When a freestanding (100) thin film (t = 2.94 nm) of Pt (space group Fm$\bar{3}$m) (15 atomic layers, 300 K, current along [011]) is calculated with PBEsol + non-self-consistent spin-orbit coupling (remark: not checked against measurements), the ballistic conductance per width (Fermi level shifted by -0.2 eV) is 55.4 G₀/nm, the ballistic conductance per width (Fermi level shifted by -0.1 eV) is 55.7 G₀/nm, the ballistic conductance per width (Fermi level shifted by +0.1 eV) is 46.4 G₀/nm and the ballistic conductance per width (Fermi level shifted by +0.2 eV) is 43.9 G₀/nm. We ran r2SCAN with HSE06 band edges + a polaron self-interaction correction on Zr-site In (In$_{\mathrm{Zr}}$) in zircon (ZrSiO$_4$) (remark: such peaks were too low in GaN; this method missed its lab check on levels) and found that its emission peak if radiative (electron capture at charge 0) is 4.31 eV. When the reaction Si* + F* + SiH4(g) → SiH* + SiH3F(g) at a top Si atom (originally bonded to 3 O and 1 F) on α-cristobalite SiO$_2$(101) with an F coverage of 4.9 nm⁻² (1.63 nm² cell) is calculated with ωB97M-V//r2SCAN+rVV10 (remark: not checked against measurements), the reaction energy of the ligand's uptake is 0.25 eV. We ran transition-state theory with Eckart tunneling on CCSD(T)//ωB97X-D3(BJ) on vapor-phase HCl addition to MoOCl$_3$ producing Mo(OH)Cl$_4$ (remark: not checked against measurements; may be far slower at low pressure; its basis overbinds saddles with such heavy atoms, so the barrier is probably too low) and found that its log10 of the rate constant in cm³ molecule⁻¹ s⁻¹ (100 °C, high-pressure limit) is -22.6, its log10 of the rate constant in cm³ molecule⁻¹ s⁻¹ (200 °C, high-pressure limit) is -20.8, its log10 of the rate constant in cm³ molecule⁻¹ s⁻¹ (300 °C, high-pressure limit) is -19.6 and its log10 of the rate constant in cm³ molecule⁻¹ s⁻¹ (400 °C, high-pressure limit) is -18.7. We ran r2SCAN+rVV10 on a substrate-free HfO$_2$ film with a thickness of 8 cation layers, cut parallel to the (101) plane of the polar Pca21 crystal (polar axis c, with 1 × (F⁻ added on the positive face and H⁺ added on the negative face) per 36 Å² cell) (remark: not checked against measurements; sensitive to the arrangement of H; the k-mesh can miss a band edge) and found that its electron affinity (from the bulk band edge, polarization's positive face) is 2.14 eV and its electron affinity (from the bulk band edge, polarization's negative face) is 1.25 eV. When O-site H (H$_{\mathrm{O}}$) in wurtzite BeO (charge -1, H relaxed off the site, like an interstitial beside a vacancy, no free-carrier scattering, 1e20 defects/cm³, averaged over directions) is calculated with HSE06 (partly with r2SCAN force constants) + T-matrix and Boltzmann transport (remark: the same calculation in r2SCAN missed its lab check on dopants that give free carriers; the defect's scattering is probably a little low), the reduction of the lattice thermal conductivity at 300 K is 56 % and the added thermal resistivity at 300 K is 3.4 m K/kW. We ran r2SCAN+rVV10 on a free-standing (101) film of 6 cation layers cut from rutile (P42/mnm) SnO2 (with 1 NH3 taken up on each face per 27 Å² cell) (remark: not checked against measurements) and found that its mean cation Bader charge in cation layer 1 (counted from the surface, mean of both faces) is 2.49 e, its mean cation Bader charge in cation layer 2 (counted from the surface, mean of both faces) is 2.60 e and its mean cation Bader charge in cation layer 3 (counted from the surface, mean of both faces) is 2.60 e. When the initial uptake of (1-ethyl-1,4-cyclohexadiene)(ethylbenzene)ruthenium with no inhibitor on bare Ru(0001) versus methylated amorphous SiO$_2$ (a model of SiOCH), with 2.8 Si-CH$_3$ and 1.4 OH per nm² (precursor at 10 Pa) is calculated with transition-state theory on optB88-vdW//r2SCAN+rVV10 (no better than guessing on published processes) (remark: r2SCAN+rVV10 missed its lab check on sticking probabilities; first steps on ideal surfaces, not a film's selectivity; one patch of a glass that a learned potential made; the limits are for a further step that takes 1 s or no time; the slab may have a lower form; this approach missed its lab check on selectivity; uptake on Ru(0001) may be too high; uptake on SiOCH may be too low), the lower limit of log10 of the uptake rate on Ru(0001) over that on SiOCH (150 °C) is 8.7, the lower limit of log10 of the uptake rate on Ru(0001) over that on SiOCH (250 °C) is 8.3, the lower limit of log10 of the uptake rate on Ru(0001) over that on SiOCH (350 °C) is 7.9, the upper limit of log10 of the uptake rate on Ru(0001) over that on SiOCH (150 °C) is 10.7, the upper limit of log10 of the uptake rate on Ru(0001) over that on SiOCH (250 °C) is 12.4 and the upper limit of log10 of the uptake rate on Ru(0001) over that on SiOCH (350 °C) is 12.8. When the gas-phase dissociation Zr(NMe2)⁻ → Zr + NMe2⁻ is calculated with ωB97M-V//ωB97X-D3(BJ) (remark: not checked against measurements; an atom's spin-orbit lowering may be too small), the dissociation energy at 0 K is 3.38 eV. We ran ωB97X-D3(BJ) on the gas-phase abstraction TaBr5 + H → TaBr4 + HBr and found that its activation entropy at 298 K and 1 bar (from separated reactants, doublet path) is -80.3 J/(mol K) and its zero-point contribution to the activation enthalpy (from separated reactants, doublet path) is 3.2 kJ/mol. We ran HSE06 (relaxed in HSE06) + transition-state theory with r2SCAN prefactors on H_i in amorphous InGaZnO$_4$ (168-atom sample no. 7) (remark: a learned potential made the glass; the activation energy is too high, to judge by measurements) and found that its activation energy of the defect's diffusivity (charge +1, 100 to 400 °C) is 1.20 eV and its log10 of the diffusivity's Arrhenius prefactor in cm²/s (charge +1, 100 to 400 °C) is -1.1. When O vacancy near the amorphous La$_2$O$_3$/amorphous SiO$_2$ interface (0.5 Å into the amorphous La2O3 from interface 1, total charge 0, reaction: the O vacancy + H2 → 2 H on its cations) is calculated with HISS (remark: one path at one site in one model; not checked against measurements), the forward barrier is 0.26 eV, the reverse barrier is 1.25 eV and the reaction energy (final less initial state) is -0.99 eV. When the etch step (*Ge)(*GeH)(*Si)Si(OH) + H2O(g) → (*Ge)(*GeH)Si(OH)2 + *SiH (H2O breaking the Si-Si back bond) on H-covered Si$_{0.5}$Ge$_{0.5}$(100) surface (2×1, 1 H on each dimer atom) (at the Si that starts bonded to O at 1.66, Si at 2.36, Ge at 2.40 and Ge at 2.47 Å, whose 2.36 Å bond breaks, 1.22 nm² cell) is calculated with r2SCAN+rVV10 (remark: one random arrangement of the alloy), the change in the cell's outward dipole (at the transition state, from the surface before the step) is 0.14 e Å, the Hirshfeld charge of the reacting O atom (at the transition state) is -0.13 e, the Hirshfeld charge of the reacting H atom (at the transition state) is 0.09 e and the change in the cell's outward dipole (with the products adsorbed, from the surface before the step) is -0.01 e Å. When a parallel bilayer of boron phosphide on WS2 in AbA Bc stacking (sites lettered from the bottom, anions in capitals, strained to a common lattice) is calculated with rev-vdW-DF2 with spin-orbit coupling (remark: not checked against measurements), the valence band maximum relative to the vacuum above (at K) is -5.310 eV, the share of the valence band maximum on layer 1 from the bottom is 2 %, the share of the valence band maximum on layer 2 from the bottom is 98 %, the conduction band minimum relative to the vacuum above (at K) is -4.460 eV, the share of the conduction band minimum on layer 1 from the bottom is 13 % and the share of the conduction band minimum on layer 2 from the bottom is 87 %. When the mean line of the regular Si atoms inside the Si in a stack of HfO2/nitrided SiO2 on Si(001) is calculated with HSE06 ΔSCF (remark: one small model of the interface), the core-level Si 2p binding energy (from the valence band maximum of Si, calibrated to one measured line) is 99.12 eV. We ran r2SCAN+rVV10 on MoO2Br2 adsorbed on Cu$_2$O(100) with a bridging OH density of 5.6 nm⁻², as a model of the native oxide on Cu (1.43 nm² cell) (remark: not checked against measurements; an electron probably moves on adsorption) and found that its molecular adsorption energy (negative if bound) is -1.49 eV. When hydrogen interstitial (H_i) in amorphous In-Zn oxide with In:Zn = 1:1 (162-atom sample no. 2) is calculated with HSE06 (relaxed in HSE06) (remark: a learned potential made the glass; not checked against measurements; the RPA puts such levels lower in energy), the transition level below conduction band (+1/-1, between each charge's most stable site, counting only the hydride at -1) is -1.07 eV. We ran rev-vdW-DF2 on the reaction SiHN(C(CH3)(NCH3))(CH3)* → SiN(C(CH3)(NCH3))(CH3)* + H* on Si-terminated CoSi2(111) and found that its Si-H distance in the transition state (breaking bond) is 2.02 Å, its magnitude of the transition state's imaginary frequency (rigid slab) is 626 cm-1, its net Bader charge on the adsorbate in the transition state is -0.53 e and its zero-point correction to the forward barrier is -0.10 eV. When V_Al on the Al–Zr-terminated L1_2 Zr$_3$Al(110) surface (ideal cut, lowest-energy termination) is calculated with DFT (PBEsol) (remark: the same calculation in r2SCAN missed its lab check on pure metals' adatoms; a lower path may exist; this ideal face wouldn't be stable in equilibrium), the migration barrier (along [001]) is 1.31 eV. When a Nb atom (in Cl2Nb; bonded to 2 Cl, and to 3 Si of the surface) of reacted NbCl5 (split into Cl2Nb (on Si) and 3 × Cl (on Si)) on unpassivated silicon (100) in the p(2×2) tilted-dimer structure (coverage 0.85 per nm²) is calculated with r2SCAN on r2SCAN+rVV10 geometries (remark: other products may be lower), the Bader charge of Nb (ground state) is 1.44 e. When randomly placed interstitial H atoms in Al3Sc (space group Pm-3m) (2.9 per 100 lattice sites, begun on the site that a DFT search chose) is calculated with r2SCAN on PBEsol geometries (remark: the interstitials may not be on their most stable site), the rough share of the projected density of states at the Fermi level (on Sc) is 70 %, the rough share of the projected density of states at the Fermi level (on Al) is 29 % and the rough share of the projected density of states at the Fermi level (on H) is 0.0 %. When polar orthorhombic (Pca21) ZrO2 with Cr on 6.25% of the cation sites and compensating vacancies on 1.56% of the O sites (stress-free, one quasi-random Zr30Cr2O63 cell, uniform polarization reversal with the polar and spacer layers swapping roles) is calculated with r2SCAN meta-GGA (remark: the same calculation in r2SCAN+rVV10 missed its lab check; real films switch at far lower fields), the intrinsic coercive field from the path's steepest slope (forward) is 8.4 MV/cm and the intrinsic coercive field from the path's steepest slope (backward) is 5.1 MV/cm. When the reaction [C3H4F3S]* + MoCl5 → Cl* + [C3H4F3S]MoCl4 at a full inhibitor layer of CF3C2H4SH (bound by CF3C2H4SH + NH2* → C3H4SF3* + NH3; 3.4 per nm²) on amorphous Si3N4 with 4.3 NH2 and 4.3 NH per nm² (1.16 nm² cell, gas at 10 Pa) is calculated with transition-state theory on optB88-vdW//r2SCAN+rVV10 (remark: not checked against measurements; an unconfirmed saddle; its edge-sharing tetrahedra may be unusually reactive; one patch of a glass that a learned potential made; the separated products may be too high; the slab has a lower form; with estimated vibrations), the log10 of the net rate per site in s⁻¹, ignoring competing reactions (250 °C) is -8.2, the log10 of the net rate per site in s⁻¹, ignoring competing reactions (400 °C) is -6.8 and the log10 of the net rate per site in s⁻¹, ignoring competing reactions (550 °C) is -5.9. We ran HSE06+rVV10 on r2SCAN+rVV10 geometries on a single Na atom on free-standing graphene with an N-doped divacancy (4 rim C atoms replaced by N) (remark: not checked against measurements; leaving the opening costs more) and found that its barrier to pass through the sheet from where it lands is 0.99 eV. We ran RPBE on Cu_3/c-TaN(100) (clean surface, distorted cubic substrate) (unreacted with the surface) (remark: the same calculation in r2SCAN+rVV10 missed its lab check; a soft, vacancy-free slab, unlike the real crystal) and found that its energy of the heaped or upright form less the flat-lying form is 0.28 eV. We ran transition-state theory on r2SCAN+rVV10 on the reaction MoO2Cl2 → MoO2Cl* + Cl* (dissociative adsorption) on pristine anatase TiO$_2$(101) (1.16 nm² cell) (remark: this method missed its lab check on barriers; a lower path may exist) and found that its log10 of the rate constant of crossing the barrier in s⁻¹ (from the adsorbed state, 100 °C) is 10.0, its log10 of the rate constant of crossing the barrier in s⁻¹ (from the adsorbed state, 200 °C) is 10.5, its log10 of the rate constant of crossing the barrier in s⁻¹ (from the adsorbed state, 300 °C) is 10.8 and its log10 of the rate constant of crossing the barrier in s⁻¹ (from the adsorbed state, 400 °C) is 11.0. We ran LAK ΔSCF on r2SCAN geometries on an O atom (of a hydroxyl; neighbours Ga at 1.88 Å (which has 4 O), Zn at 1.98 Å (4 O), Zn at 2.24 Å (5 O); H at 1.003 Å; 1.0 Å from the defect) at interstitial H (charge +1; as a hydroxyl; nearest metals Ga at 2.4 Å, Zn at 2.5 Å, Zn at 2.5 Å, Zn at 2.6 Å and Zn at 2.8 Å) in amorphous gallium zinc oxide with an atomic Ga:Zn ratio of 1:2 (remark: a learned potential made the glass; includes a lasting rearrangement of the glass; without the cell's charged background, about 0.2 eV higher per unit of positive charge) and found that its core-level O 1s binding-energy shift (relative to its element's mean in the defect-free film) is 2.02 eV. We ran harmonic transition-state theory on rev-vdW-DF2 on the reaction CCH2CH2CO* → CCHCH2CO* + H* on Ru(0001) (remark: this method missed its lab check on barriers) and found that its log10 of the forward rate constant in s⁻¹ (200 °C) is 9.2, its log10 of the forward rate constant in s⁻¹ (300 °C) is 9.9, its log10 of the forward rate constant in s⁻¹ (400 °C) is 10.3 and its log10 of the backward rate constant in s⁻¹ (300 °C, per site at unit coverages) is 8.2. When the surface reaction NO(ads) → N(ads) + O(ads) on Si-terminated NbSi$_2$(10$\bar{1}$2) is calculated with harmonic transition-state theory on optB88-vdW//rev-vdW-DF2 (remark: the same calculation in rev-vdW-DF2 missed its lab check on barriers; the surface itself rearranges), the log10 of the forward rate constant in s⁻¹ (200 °C) is 10.0, the log10 of the forward rate constant in s⁻¹ (300 °C) is 10.6, the log10 of the forward rate constant in s⁻¹ (400 °C) is 11.0 and the log10 of the backward rate constant in s⁻¹ (300 °C, per site at unit coverages) is -18.9. When the reaction RhCl3* → RhCl2* + Cl* on Al/Rh-terminated RhAl(110) is calculated with harmonic transition-state theory on rev-vdW-DF2 (remark: this method missed its lab check on barriers; it probably has a faster way to split), the log10 of the forward rate constant in s⁻¹ (200 °C) is 11.8, the log10 of the forward rate constant in s⁻¹ (300 °C) is 11.9, the log10 of the forward rate constant in s⁻¹ (400 °C) is 12.0, the log10 of the backward rate constant in s⁻¹ (300 °C, per site at unit coverages) is 4.2 and the log10 of the reaction probability per collision from the gas (300 °C) is 0.0. We ran harmonic transition-state theory on r2SCAN+rVV10//rev-vdW-DF2 on cleavage of hydrogen from surface-bound CH$_3$CHCH$_2$, with CH$_2$CHCH$_2$ and H both staying adsorbed, on NiSi$_2$(111) terminated by silicon (remark: the same calculation in rev-vdW-DF2 missed its lab check on barriers) and found that its log10 of the forward rate constant in s⁻¹ (200 °C) is 5.7, its log10 of the forward rate constant in s⁻¹ (300 °C) is 7.1, its log10 of the forward rate constant in s⁻¹ (400 °C) is 8.0, its log10 of the backward rate constant in s⁻¹ (300 °C, per site at unit coverages) is 7.6 and its log10 of the reaction probability per collision from the gas (300 °C) is -0.6. We ran r2SCAN ΔSCF on r2SCAN+rVV10 geometries on a surface Ga atom (bonded to 4 N; 1.7 Å below the surface's top heavy atom; one of 6 alike) of (10$\bar{1}$0) surface of GaN with one NH$_2$ group bound to each outermost gallium atom and one hydrogen atom to each outermost nitrogen atom (remark: its lab check passed, but had no case like this; its calibration, in a metal, may not carry over) and found that its core-level Ga 2p3/2 binding energy (from the vacuum level, calibrated to one measured line) is 1121.12 eV.